Computed values

TaFeAs in F-43m (temperature: 300) was studied in Boltzmann equation in PET-OMat, on a structure that the potential relaxed and DFT didn't, where its mean phonon thermal conductivity κ_ph at room temperature from the Peierls-Boltzmann equation with a learned interatomic potential equals 24.63 W/(m·K), its lattice thermal conductivity (LTC) along the highest-LTC direction, MLFF-based BTE, 300 K equals 24.63 W/(m·K), its smallest principal value of the MLIP-based BTE lattice thermal conductivity tensor at room temperature equals 24.63 W/(m·K), its ratio of κ_L along the most conductive direction to that along the least conductive at room temperature (Boltzmann transport, ML interatomic potential) equals 1.00, its Tr(κ_L)/3 of the isotope-pure crystal at room temperature from the phonon Boltzmann equation with an ML interatomic potential equals 24.67 W/(m·K) and its MLIP-BTE average phonon linewidth normalized by frequency at room temperature equals 0.5 %.
CuCs5I4 in #83 was studied in HSE, where its theoretical band gap equals 2.19 eV.